Simulation summary

Y2CuTe, (010) film, about 11 Å thick (on the ordered crystal's own axes), with S for the outermost Te / HSE06 hybrid DFT / work function: 2.7 eV